We ran GFN1-xTB (tight binding) on AlGa<sub>5</sub>As<sub>6</sub> in No. 146 (remark: without LO-TO splitting) and found that its highest Γ-point phonon frequency is 315 cm^-1.
We ran PBEsol+D3(BJ) on Mg2SSe in R-3m (+1.2% biaxial strain in the (11-20) plane) and found that its calculated band gap is 1.9 eV.
We ran PBEsol on Cd3ZnSe3Te in P3m1 (remark: without LO-TO splitting) and found that its highest Γ-point phonon frequency is 218 cm^-1.
When GePbCSn in No. 156 is calculated with PBEsol, the volume is 22 Å^3/atom.